Calculated properties

Task: estimate the r²SCAN+rVV10 result for a surface Ir atom (bonded to 9 Ir, and to N of the adsorbate; 0.1 Å above the adsorbate-free surface's top heavy atom) beside intact adsorbed HNEt2 on Ir(111) (clean surface) (coverage 0.98 × 10¹⁴ cm⁻²).
Answer: Ir-Ir bond length (min) 2.73 Å, Ir-Ir bond length (max) 2.76 Å and Ir–N bond length to the adsorbate 2.19 Å